First-principles data

HSE06 predicts that the iron aluminum fluoride FeAlF₆ (#163) has a theoretical band gap of 5.55 eV.
r2SCAN+rVV10 shifted to the HSE06 gap predicts that C10H16CaCuO10 (P-1) has a refractive index at long wavelengths of 1.59, an electronic permittivity of 2.53, a refractive index at 589 nm of 1.61, a birefringence at long wavelengths of 0.177, a birefringence at 589 nm of 0.193 and a Abbe number of 46.